Calculated properties

| Formula | System | Functional | Remark | Result |
|---|---|---|---|---|
| the aqueous oxidation of the Si-Sn bond of SiH2(OH)-SnH3 (a cluster model of SiGeSn) by H2O2 | 3 further explicit waters, etchant at 1 mol/L, multistep oxidation | r²SCAN-D4/SMD//B3LYP-D4 | this method missed its lab check | Gibbs energy of the first intermediate relative to the separated reactants (adduct, 25 °C) 56.4 kJ/mol; Gibbs energy of the second intermediate relative to the separated reactants (adduct, 25 °C) 34.0 kJ/mol; Gibbs energy of the third transition state relative to the separated reactants (Sn-O forms, Si-Sn breaks, O-O breaks and H transfer, 25 °C) 37.3 kJ/mol |
| H2SO4-facilitated splitting of the Si–N linkage of SiF3-NHSiH3 (a molecular model of silicon nitride) by water in aqueous media | 3 additional explicit water molecules, 1 M preassociated etchant, associative pathway | ωB97M-V/C-PCM//B3LYP-D4 | this method missed its lab check | Gibbs energy of the first intermediate relative to the separated reactants (adduct, 25 °C) 51.6 kJ/mol; Gibbs energy of the second transition state relative to the separated reactants (H transfer, 25 °C) 47.1 kJ/mol; Gibbs energy of the second intermediate relative to the separated reactants (adduct, 25 °C) -5.7 kJ/mol; Gibbs energy of the third transition state relative to the separated reactants (Si-O forms and H transfer, 25 °C) 19.6 kJ/mol; Gibbs energy of the third intermediate relative to the separated reactants (adduct, 25 °C) -21.0 kJ/mol |
| aqueous-phase Si–O bond scission in the SiO2 cluster model Si(OSiH3)2(OH)-OSiH3 by HF in the presence of H3PO4 | 3 additional explicit water molecules, 1 M preassociated etchant, associative pathway | r²SCAN-D4/SMD//B3LYP-D4 | this method missed its lab check | Gibbs energy of the first intermediate relative to the separated reactants (adduct, 25 °C) 30.0 kJ/mol |
| the aqueous cleavage of the Ga-N bond of Ga(OH)2(H2O)-NHGa(OH)2(H2O) (a cluster model of GaN) by HF2⁻ | 3 further explicit waters, etchant at 1 mol/L, a path on which the metal first binds the new group | ωB97M-V/C-PCM//B3LYP-D4 | this method missed its lab check; includes the metal's uptake of water; the metal may hold too few waters; forms with a further bridge, which can be much lower, were left out | Gibbs energy of the first intermediate relative to the separated reactants (with the bond whole and a new group other than water on the metal, 25 °C) -24.2 kJ/mol; Gibbs energy of the second transition state relative to the separated reactants (Ga-F forms and 2 H transfers, 25 °C) -19.8 kJ/mol; Gibbs energy of the third transition state relative to the separated reactants (Ga-N breaks, 25 °C) 1.5 kJ/mol |
| aqueous etch step in which acetic acid breaks the Ga-As bond of the GaAs model cluster Ga(OH)2(H2O)-AsH2 | pathway with the entering group first bound to the metal, at 1 M etchant with 3 more explicit waters | ωB97M-V/C-PCM//B3LYP-D4 | this method missed its lab check; includes the metal's uptake of water; the metal may hold too few waters | Gibbs energy of the first intermediate relative to the separated reactants (with the bond whole and a new group other than water on the metal, 25 °C) -20.8 kJ/mol; Gibbs energy of the second transition state relative to the separated reactants (H transfer, 25 °C) 67.0 kJ/mol |
| cleavage by aqueous H3PO4 of the Si-O bond of the SiF2-O unit in cyclic SiF2O(SiH2O)2 (a model cluster for strained SiO2) | microsolvated by 3 extra waters, 1 mol/L etchant, associative route | r²SCAN-D4/SMD//B3LYP-D4 | this method missed its lab check | Gibbs energy of the first intermediate relative to the separated reactants (adduct, 25 °C) 25.9 kJ/mol |
| the aqueous cleavage of the In-As bond of In(OH)2(H2O)-AsH2 (a cluster model of InAs) by HF2⁻ | 3 further explicit waters, etchant at 1 mol/L, a path on which the metal first binds the new group | ωB97M-V/C-PCM//B3LYP-D4 | this method missed its lab check; includes the metal's uptake of water; the metal may hold too few waters | Gibbs energy of the first intermediate relative to the separated reactants (with the bond whole and a new group other than water on the metal, 25 °C) -45.7 kJ/mol; Gibbs energy of the third transition state relative to the separated reactants (In-F forms, 25 °C) 55.5 kJ/mol |
| the aqueous cleavage of the Al-O bond of Al(OH)2(H2O)-OSi(OH)3 (a cluster model of a silicate of Al) by NH3 | 3 further explicit waters, etchant at 1 mol/L, a path on which the metal first binds the new group | LC-ωPBE-D3(BJ)/SMD//B3LYP-D4 | this method missed its lab check; includes the metal's uptake of water; the metal may hold too few waters; forms with a further bridge, which can be much lower, were left out | Gibbs energy of the first intermediate relative to the separated reactants (with the bond whole and a new group other than water on the metal, 25 °C) -18.7 kJ/mol |
| H3PO4 etching step on Si(OH)2-O in the Si(OH)2O(SiH2O)4 ring model of SiO2, cleaving its Si-O bond in water | microsolvated by 3 extra waters, 1 mol/L etchant, associative route | LC-ωPBE-D3(BJ)/SMD//B3LYP-D4 | this method missed its lab check | Gibbs energy of the first intermediate relative to the separated reactants (adduct, 25 °C) 39.5 kJ/mol |